Simulation summary

[vdW-DF-cx] Hf3 S1 Se2 Te3 (Cm), nanosheet, number of layers: 2 (remark: doubtful): electron work function = 4.8 eV
[DFT (PBEsol)] FeB-type hafnium monosilicide (Pnma), (001) surface, 10.4 Å thin film: electron work function = 4.1 eV
[PBE+D3(BJ)] Mo1 Re1 S4 (Pm), nanosheet, number of layers: 2: electron work function = 4.4 eV
[r2SCAN+D3(BJ)] hexagonal close-packed lanthanum metal, (0001) surface, 12.1 Å thin film: electron work function = 3.3 eV; vs measured: La (α, hexagonal, P63/mmc): work function 3.5 eV